TaYO$_{4}$ [P-4m2] by DFT (PBEsol) (remark: doubtful) -> CBM effective mass 0.65 mₑ
MgHf3C [Pm-3m] by MS-PBEl -> cell volume per atom 18.4 Å3/atom
Cs$_{6}$OSe$_{2}$ [P-3m1] by mBEEF -> calculated band gap E$_{g}$ 2.34 eV
FeNi$_{3}$ [Pmmn], -1% equibiaxial strain in (001) by DFT (PBEsol) -> longest Ni–neighbour distance in the first coordination sphere 2.496 Å, strain along the (001) plane normal 0.858 %
Sn$_{2}$NiMgO$_{6}$ [R3] by SevenNet-l3i5 (machine-learned potential) -> Hill shear modulus 64.44 GPa, aggregate Young's modulus Y (VRH) 168.6 GPa, elastic stiffness constant C$_{11}$ 259.4 GPa, elastic stiffness constant C$_{12}$ 125.0 GPa, elastic stiffness constant C$_{13}$ 88.40 GPa, elastic stiffness constant C$_{33}$ 210.9 GPa
InGaAl10N10As2 [P1], +2% uniaxial strain along [100] by DFT (r2SCAN) -> longest In–neighbour distance in the first coordination sphere 2.233 Å, mean ε$_{trans}$ -0.533 %
CrPd3 [I4/mmm], at 7.5 GPa by DFT (PBEsol) -> cell volume per atom 13.6 Å3/atom
GeSc$_{2}$Se$_{2}$Te$_{2}$ [R-3m] by rSCAN -> near-Fermi-level density of states (DOS, window half-width ≈ 0.2 eV) 0.730 states/eV per atom
CoIrCaSi$_{2}$ [C2] by MACE-MPA-0 (machine-learned potential) -> heat of formation -0.77 eV atom⁻¹
Ti$_{2}$Zr$_{3}$Si$_{3}$ [Cmcm], -0.5% equibiaxial strain in (100) by DFT (r2SCAN) -> cell volume per atom 17.8 Å3/atom
Zr8SiC3 [R-3m], at 8 GPa by AM05 -> near-Fermi-level density of states (DOS, window half-width ≈ 0.4 eV) 0.562 states/eV per atom
Ag$_{2}$BeGeS$_{4}$ [I-42m] by PET-MAD-S 1.6 (machine-learned potential) -> cell volume per atom 19.8 Å3/atom
Ni$_{2}$PdPt$_{2}$Fe$_{2}$ [C2/m] by BEEF-vdW -> near-Fermi-level density of states (DOS, window half-width ≈ 0.2 eV) 0.847 states/eV per atom, spin polarization P close to the Fermi level -60.65 %, highest spin moment of any atom 2.879 μB
Mn2Co3NiAu2N [Fmm2], -1.5% biaxial strain in the (001) plane by DFT (PBEsol) -> calculated band gap E$_{g}$ 0.00 eV
Sn3Pb3STe5 [Cm], -2.4% biaxial strain in the (001) plane by PET-MAD-S 1.6 (machine-learned potential) -> cell volume per atom 32.2 Å3/atom
D0a Ni$_{3}$Mo, +1.2% equibiaxial strain in (010) by hybrid DFT (HSE06) -> calculated band gap E$_{g}$ 0.00 eV
C$_{22}$H$_{14}$N$_{2}$O$_{2}$S [C2/c], +1.6% equibiaxial strain in (100) by rVV10 (remark: doubtful) -> m$_{h}$* (harmonic average over directions) 6.321 mₑ
La$_{2}$CaO$_{4}$ [Fd-3m] by MACE-MPA-0+D3(BJ) (machine-learned potential) -> Hill shear modulus 38.42 GPa, aggregate Young's modulus Y (VRH) 100.9 GPa, elastic stiffness constant C$_{11}$ 132.5 GPa, elastic stiffness constant C$_{12}$ 68.82 GPa, elastic stiffness constant C$_{44}$ 43.54 GPa, Poisson's ratio (Hill) 0.313
Pt$_{3}$Nb$_{2}$S$_{4}$Se$_{6}$ [P3m1] by rev-vdW-DF2 -> heat of formation -0.62 eV atom⁻¹
VMg$_{2}$O$_{3}$ [Immm], ε_[010] = -2%, uniaxial by hybrid DFT (HSE06) -> cell volume per atom 9.4 Å3/atom
HfZn3Ga3 [R-3m] by DFT (PBEsol) -> heat of formation -0.19 eV atom⁻¹
PtTiZr$_{2}$Se$_{8}$ [P2/m], under 3 GPa pressure by rev-vdW-DF2 -> near-Fermi-level density of states (DOS, window half-width ≈ 0.4 eV) 0.285 states/eV per atom
Al$_{2}$Pt$_{2}$Co [Imm2] by EAM (force field) (remark: without LO-TO splitting) -> highest optical phonon frequency at Γ 303 cm^-1
LuAg2O4 [I41/a] by DFT (r2SCAN) -> heat of formation -1.51 eV atom⁻¹